DFT results

At the PBEsol level, an isolated Mn adatom on Mg(0001) (remark: the same calculation in r2SCAN+rVV10 missed its lab check on barriers) shows a hopping diffusion barrier in the easiest direction of 0.025 eV.
According to ωB97M-V//r2SCAN+rVV10, the etch step (*N)2(*NH)Si(NH2) + HF(g) + NH3(g) → (*N)(*NH)SiF(NH2) + *NH + NH3(g) (HF breaking the Si-N back bond (to *N), with NH3 as the proton's relay) on β-phase Si$_3$N$_4$(0001) with mixed surface termination, 6.0 NH$_2$ plus 6.0 NH per nm² (cell area 1.50 nm²) (remark: not checked against measurements) has a reaction energy (from the separated reactants to the separated products) of 0.64 eV, a reaction energy (from the separated reactants to the separated products, at the best site found) of -0.28 eV and a reaction energy (from the separated reactants to the adsorbed products, before desorption) of 0.33 eV.
According to r2SCAN+rVV10, NaCl-type Zn$_{0.67}$Mg$_{0.33}$O with Ge on 4.17% of cation sites, compensated by 4.17% cation-site vacancies (stress-free, Zn$_{28}$Mg$_{16}$Ge$_2$O$_{48}$ SQS supercell, one configuration) (remark: this method missed its lab check) has an energy relative to the wurtzite phase of -43.7 meV per formula unit.
According to HSE06 on r2SCAN geometries, an O atom (bonded to 3 In and 1 Ga; 3.59 Å from the defect) at an O vacancy (charge 0; the missing O was bonded to 2 In and 2 Ga; nearest metals In at 2.0 Å, Ga at 2.0 Å, Ga at 2.4 Å, In at 2.9 Å and In at 3.4 Å) in amorphous InGaO_x (In/Ga = 1/1) (remark: such values missed their lab check; a learned potential made the glass) has a quadrupole coupling C_Q of ¹⁷O of -2.55 MHz.
At the HISS level, the $\mathrm{F_{i}}$–$\mathrm{Li_{Zn}}$ complex in IGZO [P2/m, #10] (cation-ordered cell, M = 3 μB at charge +1, M = 2 μB at charge 0, metastable structure in charge state 0) (remark: the same atoms are lower as another defect; such values missed their lab check) shows a vertical emission energy if radiative (electron capture at charge +1) of 1.72 eV and a vertical photoionization energy (hole release from charge +1) of 2.33 eV.
According to HISS, an O vacancy close to the o-Hf$_{0.5}$Zr$_{0.5}$O$_2$(100)/a-Al$_2$O$_3$ heterointerface (interface 2, depth 0.1 Å into a-Al$_2$O$_3$, CN(Al) = 2, CN(Hf) = 1, CN(Zr) = 1) (remark: one site in one model; the glass itself may hold the carrier; a broken-symmetry spin state; the same calculation in HSE06 missed its lab check) has a transition level above valence band of orthorhombic Hf0.5Zr0.5O2 (-1/-2) of 6.13 eV.
At the r2SCAN level, an In atom (bonded to 5 O; 2.38 Å from the defect) at interstitial H (charge -1; as a hydroxyl; nearest metals In at 2.4 Å, In at 2.7 Å, In at 2.7 Å, In at 3.3 Å and In at 3.4 Å) in amorphous InZnO_x (In/Zn = 2/1) (remark: such values missed their lab check, which had only other elements; a learned potential made the glass; it may ionize in a larger cell; metals trap two of the electrons, and in HSE06 such forms are almost never as stable as charge +1; the sign means little, as η is near 1) shows a quadrupole coupling C_Q of ¹¹⁵In of 254 MHz and a field-gradient asymmetry η of 0.94.
At the RPBE//r2SCAN+rVV10 level, the reaction O-H* + InCl3 → O-InCl2* + HCl (first ligand exchange) on hydroxylated monoclinic HfO2(-111), with 2.3 terminal OH and 2.3 bridging OH per nm² (1.31 nm² cell) (remark: not checked against measurements) shows an adsorption energy before reaction (negative if bound) of -0.85 eV, a reaction energy (from the separated reactants to the separated products) of 0.56 eV, a reaction energy (from the separated reactants to the separated products, at the best site found) of -0.08 eV, a reaction energy (from the separated reactants to the adsorbed products, before desorption) of 0.52 eV and a desorption energy of the gaseous product of 0.04 eV.
At the PBEsol on rescaled r2SCAN geometries level, an interstitial nitrogen atom paired with a substitutional phosphorus atom on the ruthenium site in ruthenium metal [P6$_3$/mmc, #194] (96-site supercell, pair separation 4.45 Å, 1 common host neighbor, N coordinated by 6 Ru) (remark: not checked against measurements; the interaction reaches far, so further shells and periodic images may matter) shows a binding energy (positive if they attract) of 0.118 eV.
According to rev-vdW-DF2, the band of the antisymmetric N-C stretch of CH3 bonded to N (mixed with the rock of CH3 bonded to N; the lower in wavenumber of 2 such; one mode per cell) at the reacting site after the step O-H* + HfCp(NMe2)3 → O-Hf(NMe2)3* + CpH on α-cristobalite SiO2(101) with 4.9 single silanols per nm² (1.6 nm² cell) (remark: such values missed their lab check in r2SCAN+rVV10; the product may have lower forms) has a harmonic wavenumber of 1098 cm-1.
According to HISS, $\mathrm{Na_{Ga}}$ in monoclinic gallium(III) oxide (Ga sublattice position coordinated by 6 O atoms, mean separation 2.00 Å, total spin magnetization 0 μB (charge state 0), 1 μB (charge state -1)) (remark: a lower electronic state was found; one vibration describes it poorly; the host also self-traps holes; such barriers missed their lab check, and real ones can be far lower) has a classical capture barrier from the configuration-coordinate curves (hole capture at charge -1) of 0.79 eV.
At the r2SCAN ΔSCF on r2SCAN+rVV10 geometries level, a C atom (in C9H21O3Ti; bonded to 3 H and C; one of 6 alike) of the adsorbed product of the step O-H* + Ti(OiPr)4 → O-Ti(OiPr)3* + iPrOH on surface-hydroxylated m-ZrO$_2$(001) (7.5 OH_br/nm²) (adsorbed at an areal density of 0.93/nm²) (remark: not checked against measurements; the product may have lower forms) shows a core-level C 1s binding-energy shift (relative to C bonded to 3 H and C in gaseous Ti(OiPr)4) of -0.45 eV, an initial-state part of the C 1s shift (relative to C bonded to 3 H and C in gaseous Ti(OiPr)4) of 0.53 eV and a final-state (screening) part of the C 1s shift (relative to C bonded to 3 H and C in gaseous Ti(OiPr)4) of -0.98 eV.
According to HSE06 on r2SCAN geometries (VASP), Na interstitial at the (111) intrinsic stacking fault in aluminum antimonide [F-43m, #216] (in the q = +1 charge state) (remark: not checked against measurements; uncertain by about 0.005 eV from the potential step across the fault) has a segregation energy (on the lowest site in the fault, negative if bound, from the side of the polar fault on which the guest's energy is lower) of -0.295 eV.
At the DD-PBE0 on HSE06 geometries level, Ru on Ti's site in tetragonal SrTiO3 [I4/mcm] (charge +2, spin 1, about C1 symmetry, nucleus: Ti with 6 O at 1.88 to 2.01 Å, 3.93 Å from the atom with the most spin) (remark: some of the distortion may be the host's own) shows a net spin on the atom (in its Voronoi cell) of 0.001 electrons.
According to PBEsol, the band of the bend of NH bonded to three Ga (the lower in wavenumber of 2 such; one mode per cell) at the reacting site before the step N-H* + SiMe3(NMe2) → N-SiMe3* + HNMe2 on GaN(10-10) fully covered with Ga–NH$_2$ and N–H groups (one adsorbate per top-layer Ga or N) (simulation cell of 1.0 nm²) has a harmonic wavenumber of 977 cm-1.
According to HSE06 (partly with r2SCAN force constants) + T-matrix and Boltzmann transport, Ti on Ga's site in zinc-blende GaAs [F-43m] (charge -1, 2 unpaired electrons, no free-carrier scattering, 1e20 defects/cm³) (remark: the same calculation in r2SCAN missed its lab check on dopants that give free carriers; leaves out scattering by the defect's spin or reorientation; from a small supercell, whose images affect the defect strongly) has a lattice thermal conductivity at 300 K (with only the defect's mass change) of 44.0 W/(m K).
According to HSE06 ΔSCF on r2SCAN+rVV10 geometries, a C atom (in C2H6N; bonded to 3 H and N; one of 2 alike) of the adsorbed product of the step Ti(NMe2)4 → Ti(NMe2)3* + NMe2* on clean Ge(100)-p(2×2) with buckled dimers (adsorbed at an areal density of 0.78/nm²) (remark: not checked against measurements; the product may have lower forms) has a core-level C 1s binding-energy shift (relative to C bonded to 3 H and N in gaseous Ti(NMe2)4, a mean over 8 such atoms) of -0.90 eV.
At the LAK on r2SCAN geometries level, a metal with a share of the trapped electrons at an O vacancy holding one H (charge -1; with two electrons trapped on metals) in amorphous In-Ga oxide (In:Ga = 3:1) (remark: such values missed their lab check, which had only other elements; a learned potential made the glass; most sites may ionize in a larger cell; some sites aren't minima in HSE06; some sites include a lasting rearrangement of the glass; most sites are probably less stable than at charge +1) shows a size of the quadrupole coupling C_Q of ¹¹⁵In (mean over the 6 sites where it's bonded to 5 O) of 151 MHz.
According to TASK on r2SCAN geometries, Ge-doped AlAs (F-43m, 6.8×10²⁰ cm⁻³, 3.12% of Al sites substituted) (non-SOC calculation, ordered array of neutral impurities, host at its undoped r2SCAN lattice constants) (remark: not checked against measurements) has a shift of the valence band edge on doping (aligned at the host's cores) of -0.013 eV, a spectral weight kept by the valence band edge of 100 %, a share of the valence band edge on Ge of 0.7 %, a spin splitting of the valence band edge (minority minus majority) of 0.018 eV, a shift of the conduction band edge on doping (aligned at the host's cores) of -0.025 eV and a spectral weight kept by the conduction band edge of 99 %.
According to r2SCAN, w-Al$_{0.75}$Sc$_{0.25}$N:(Ti,C) with Ti substituting 8.33% of cations and C substituting 8.33% of anions (zero pressure, single Al$_{32}$Sc$_{12}$Ti$_4$C$_4$N$_{44}$ SQS realization, uniform (no nucleation or domain walls) switching through the layered hexagonal structure) (remark: the same calculation in r2SCAN+rVV10 missed its lab check; real films switch at far lower fields) has an intrinsic coercive field from the path's steepest slope (forward) of 14.3 MV/cm and an intrinsic coercive field from the path's steepest slope (backward) of 10.8 MV/cm.
According to r2SCAN-D4/SMD//B3LYP-D4, the aqueous reaction NH2OH + GeH(SiH3)3 → Ge(ONH2)(SiH3)3 + H2 (undissociated molecules at 1 mol/L in pure water, no explicit solvent) (remark: checked against only a few measurements) has a Gibbs energy of reaction at 25 °C of 15.1 kJ/mol.
According to HSE06, Be on C's site in 4H-SiC [P63mc] (4H polytype, charge +1, spin 3/2, on the quasi-cubic site of C, about C3v symmetry, nucleus: Si with 3 C at 1.87 Å and 1 Be at 2.10 Å, 2.1 Å from the atom with the most spin, mean of 3 alike) (remark: this charge is never the stable one; the isotropic part lacks core polarization) has an isotropic ²⁹Si hyperfine coupling a of -30.3 MHz and an axial ²⁹Si hyperfine coupling b (A∥ = a + 2b) of -12.5 MHz.
At the r2SCAN level, crystalline Si$_3$Ge (P-4m2) with 1.9×10²⁰ cm⁻³ of Te impurities at 0.521% Si-site occupancy (chemically ordered alloy, neutral supercell dopants, site coordinated by 2 Si + 2 Ge, host r2SCAN lattice constants, mm2 site symmetry, SOC neglected) (remark: the same calculation in HSE06 missed its lab check; another form is close in energy, and other methods may prefer it) shows a theoretical change in the band gap (undoped host with as many electrons in jellium) of 0.001 eV.
At the PBEsol on r2SCAN geometries level, Au substituting for Zr in amorphous ZrB$_2$ (mean value over the sites sampled) (remark: not checked against measurements; a learned potential made the glass; some hops end in hardly any well; some hops differ from the host atom's; only 2 sites gave a value; sites were chosen for an easy hop of the host's atom) shows an activation energy of the vacancy hop relative to Zr's own (barrier difference less binding) of -0.69 eV.
At the PBEsol ΔSCF on r2SCAN geometries level, $\mathrm{Se_{As}}$ in zinc-blende aluminum arsenide [F-43m, #216] (charge +1, atom: Al with 3 As at 2.44 Å and 1 Se at 2.55 Å, 2.6 Å from the defect) (remark: such values missed their lab check, which had only other elements; one k-point can split like atoms by about 0.3 eV) shows a core-level Al 2p binding-energy shift (relative to the perfect crystal) of 0.71 eV.
At the HISS level, V_N defect in the interface region of HfO$_2$ on GaN(0001) (1.5 Å into the GaN from interface 1, the Ga face, (0001), of GaN against HfO2, total charge +2, reaction: H in the N vacancy → the vacancy + H on a nearby anion) (remark: one path at one site in one model; an end point may not be fully relaxed; the path dips below its start; the reactants have a lower arrangement; not checked against measurements) shows a forward barrier of 2.26 eV.
At the r2SCAN level, an O atom (bonded to 2 Ga and 1 Zn; 4.00 Å from the defect) at an O vacancy holding two H (charge 0; as two H on metals; the missing O was bonded to 1 Ga and 3 Zn; nearest metals Zn at 1.7 Å, Zn at 2.0 Å, Ga at 2.3 Å, Zn at 2.9 Å and Ga at 3.2 Å) in In-Ga-Zn oxide (amorphous, 1:3:2 metal atomic ratio) (remark: not checked against measurements; a learned potential made the glass; with the core hole its sign may differ) shows an initial-state O 1s binding-energy shift (relative to its element's mean in the defect-free film) of 0.14 eV and an initial-state O 1s binding-energy shift (relative to the same atom without the defect) of 0.11 eV.
According to HSE06, Si on O's site in cubic La2O3 [Ia-3] (remark: r2SCAN misplaces the host's 4f levels; an unsure finite-size correction; the host's gap may be too narrow) has a transition level above valence band (+6/+5) of 2.45 eV and a transition level below conduction band (+6/+5) of 2.49 eV.
According to optB88-vdW//rev-vdW-DF2, the reaction Rh(C2H4)2(acac)* → Rh(C2H4)(acac)* + C2H4* on Rh(111) precovered with 10.2 Si per nm² (1.57 nm² cell, acac: acetylacetonate) (remark: the same calculation in rev-vdW-DF2 missed its lab check on clean surfaces' barriers; no saddle was found on the path; the clean surface's value is doubtful; further bonds break past the saddle; it binds differently on the clean surface) has an energy of the proposed path's top less that on the clean surface, both relative to the gas of -1.18 eV.
According to r2SCAN, the $\mathrm{N_{O}}$–$\mathrm{Al_{Sn}}$ complex in tetragonal rutile stannic oxide (charge +4, C1 symmetry, local vibrational mode: the 4th highest of 6 found about its light atoms) (remark: the defect has a further local mode, which wasn't calculated) has a share of the mode's kinetic energy (on an O 1.27 Å from the defect's N) of 0.42, a share of the mode's kinetic energy (on an O 1.26 Å from the defect's N) of 0.42 and a share of the mode's kinetic energy (on the defect's N) of 0.15.
According to ωB97M-V//ωB97X-D3(BJ), the gas-phase ion-pair formation e⁻ + Ni(vtms)(CO)3 → Ni(vtms)(CO)2⁻ + CO⁺ + e⁻ (vtms: vinyltrimethylsilane) (remark: not checked against measurements; the double hybrid and the other functionals disagree) has a thermochemical threshold energy at 0 K of 14.39 eV.
At the PBEsol on r2SCAN geometries level, $\mathrm{Au_{C}}$ in hafnium monocarbide [Fm-3m, #225] (chemical-potential range limited by precipitation of the pure elements or by vacancies forming spontaneously, without other compounds as competing phases) (remark: not checked against measurements) shows a solution energy (Hf-rich, Au from bulk Au) of 3.23 eV and a solution energy (C-rich, Au from bulk Au) of 4.45 eV.